Within DFT-PBE, Pb2InNbO6 (P4/mmm, No. 123) is found to have a mean atomic volume of 14.2 Å3/atom.